* LiC6 [P6/mmm], averaged over orientations, single crystal with fully diffuse surfaces: PBEsol + a Boltzmann size-effect model (remark: not checked against measurements; its bulk resistivity comes from a calculation that missed its lab check) ρ(295 K) of a square wire, w = h = 5 nm 51.5 uOhm cm, ρ(295 K) of a square wire, w = h = 10 nm 29.7 uOhm cm, ρ(295 K) of a square wire, w = h = 20 nm 18.4 uOhm cm, ρ(295 K) of a square wire, w = h = 50 nm 11.3 uOhm cm
* FeB-type TiSi [Pnma], (101) top surface, current in that plane and perpendicular to [010], single crystal with fully diffuse surfaces: r2SCAN + a Boltzmann size-effect model (remark: not checked against measurements; its bulk resistivity comes from a calculation that missed its lab check) ρ(295 K) of a square wire, w = h = 5 nm 85.4 uOhm cm, ρ(295 K) of a square wire, w = h = 10 nm 53.2 uOhm cm, ρ(295 K) of a square wire, w = h = 20 nm 36.6 uOhm cm
* CaAg [Cmcm], (001) single crystal, in-plane transport perpendicular to [100], fully diffuse surface scattering (p = 0): r2SCAN + a Boltzmann size-effect model (remark: not checked against measurements; its bulk resistivity comes from a calculation that missed its lab check) ρ(295 K) of a square wire, w = h = 5 nm 48.7 uOhm cm, ρ(295 K) of a square wire, w = h = 10 nm 31.4 uOhm cm, ρ(295 K) of a square wire, w = h = 20 nm 22.2 uOhm cm
* MgNi2Sn [Fm-3m], (001) top surface, current in that plane and perpendicular to [110], single crystal with fully diffuse surfaces: r2SCAN + a Boltzmann size-effect model (remark: not checked against measurements; its bulk resistivity comes from a calculation that missed its lab check) ρ(295 K) of a square wire, w = h = 5 nm 27.0 uOhm cm, ρ(295 K) of a square wire, w = h = 10 nm 18.0 uOhm cm, ρ(295 K) of a square wire, w = h = 20 nm 13.3 uOhm cm
* Pt$_5$AgSi [P4/mmm], (110)-oriented single crystal, current direction [1$\bar{1}$0], completely diffuse boundary scattering at the surfaces: r2SCAN + a Boltzmann size-effect model (remark: not checked against measurements; its bulk resistivity comes from a calculation that missed its lab check) ρ(295 K) of a square wire, w = h = 5 nm 26.0 uOhm cm, ρ(295 K) of a square wire, w = h = 10 nm 19.3 uOhm cm, ρ(295 K) of a square wire, w = h = 20 nm 15.8 uOhm cm
* L10 CuAu [P4/mmm], averaged over orientations, single crystal with fully diffuse surfaces: RPBE + a Boltzmann size-effect model (remark: not checked against measurements; its bulk resistivity comes from a calculation that missed its lab check; the lattice has imaginary phonons at 295 K in one or more functionals) ρ(295 K) of a square wire, w = h = 5 nm 19.4 uOhm cm, ρ(295 K) of a square wire, w = h = 10 nm 11.5 uOhm cm, ρ(295 K) of a square wire, w = h = 20 nm 7.40 uOhm cm, ρ(295 K) of a square wire, w = h = 50 nm 4.91 uOhm cm
* Sc3MgRu2 [P4/mmm], (100) top surface, current in that plane and perpendicular to [010], single crystal with fully diffuse surfaces: r2SCAN + a Boltzmann size-effect model (remark: not checked against measurements; its bulk resistivity comes from a calculation that missed its lab check) ρ(295 K) of a square wire, w = h = 5 nm 19.5 uOhm cm, ρ(295 K) of a square wire, w = h = 10 nm 15.0 uOhm cm, ρ(295 K) of a square wire, w = h = 20 nm 12.7 uOhm cm
* half-Heusler MgAuSn [F$\bar{4}$3m], (110) single crystal, in-plane transport perpendicular to [1$\bar{1}$0], fully diffuse surface scattering (p = 0): r2SCAN + a Boltzmann size-effect model (remark: not checked against measurements; its bulk resistivity comes from a calculation that missed its lab check) ρ(295 K) of a square wire, w = h = 5 nm 28.9 uOhm cm, ρ(295 K) of a square wire, w = h = 10 nm 18.5 uOhm cm, ρ(295 K) of a square wire, w = h = 20 nm 13.0 uOhm cm
* YCo2Si2 [I4/mmm], (101) top surface, current along [010], single crystal with fully diffuse surfaces: r2SCAN + a Boltzmann size-effect model (remark: not checked against measurements; its bulk resistivity comes from a calculation that missed its lab check) ρ(295 K) of a square wire, w = h = 5 nm 54.7 uOhm cm, ρ(295 K) of a square wire, w = h = 10 nm 36.1 uOhm cm, ρ(295 K) of a square wire, w = h = 20 nm 26.2 uOhm cm
* CuAu-type LiBi, (100)-oriented single crystal, current direction [010], completely diffuse boundary scattering at the surfaces: r2SCAN + a Boltzmann size-effect model (remark: not checked against measurements; its bulk resistivity comes from a calculation that missed its lab check) ρ(295 K) of a square wire, w = h = 5 nm 16.0 uOhm cm, ρ(295 K) of a square wire, w = h = 10 nm 12.9 uOhm cm, ρ(295 K) of a square wire, w = h = 20 nm 11.4 uOhm cm
* W2CoB2 [Immm], (010) top surface, current along [100], single crystal with fully diffuse surfaces: r2SCAN + a Boltzmann size-effect model (remark: not checked against measurements; its bulk resistivity comes from a calculation that missed its lab check) ρ(295 K) of a square wire, w = h = 5 nm 38.4 uOhm cm, ρ(295 K) of a square wire, w = h = 10 nm 27.9 uOhm cm, ρ(295 K) of a square wire, w = h = 20 nm 22.7 uOhm cm
* ZrSi2 [Cmcm], (110) top surface, current in that plane and perpendicular to [001], single crystal with fully diffuse surfaces: r2SCAN + a Boltzmann size-effect model (remark: not checked against measurements; its bulk resistivity comes from a calculation that missed its lab check) ρ(295 K) of a square wire, w = h = 5 nm 118 uOhm cm, ρ(295 K) of a square wire, w = h = 10 nm 75.6 uOhm cm, ρ(295 K) of a square wire, w = h = 20 nm 53.6 uOhm cm
* hcp Pb [P63/mmc], (0001) top surface, current in that plane and perpendicular to [11-20], single crystal with fully diffuse surfaces: r2SCAN + a Boltzmann size-effect model (remark: not checked against measurements; the phonons aren't converged; the lattice has imaginary phonons at 295 K in one or more functionals) ρ(295 K) of a square wire, w = h = 5 nm 43.5 uOhm cm, ρ(295 K) of a square wire, w = h = 10 nm 35.3 uOhm cm, ρ(295 K) of a square wire, w = h = 20 nm 31.3 uOhm cm
* D022 Al$_3$Ta, D0_22 structure, (100) single crystal, transport along [010], fully diffuse surface scattering (p = 0): r2SCAN + a Boltzmann size-effect model (remark: not checked against measurements; its bulk resistivity comes from a calculation that missed its lab check) ρ(295 K) of a square wire, w = h = 5 nm 143 uOhm cm, ρ(295 K) of a square wire, w = h = 10 nm 85.3 uOhm cm, ρ(295 K) of a square wire, w = h = 20 nm 55.1 uOhm cm
* Li2RhGa [F-43m], averaged over orientations, single crystal with fully diffuse surfaces: RPBE + a Boltzmann size-effect model (remark: not checked against measurements; its bulk resistivity comes from a calculation that missed its lab check) ρ(295 K) of a square wire, w = h = 5 nm 27.8 uOhm cm, ρ(295 K) of a square wire, w = h = 10 nm 18.1 uOhm cm, ρ(295 K) of a square wire, w = h = 20 nm 13.2 uOhm cm, ρ(295 K) of a square wire, w = h = 50 nm 10.3 uOhm cm
* Ta2Be [I4/mcm], averaged over orientations, single crystal with fully diffuse surfaces: RPBE + a Boltzmann size-effect model (remark: not checked against measurements; its bulk resistivity comes from a calculation that missed its lab check) ρ(295 K) of a square wire, w = h = 5 nm 59.4 uOhm cm, ρ(295 K) of a square wire, w = h = 10 nm 46.4 uOhm cm, ρ(295 K) of a square wire, w = h = 20 nm 40.2 uOhm cm, ρ(295 K) of a square wire, w = h = 50 nm 36.7 uOhm cm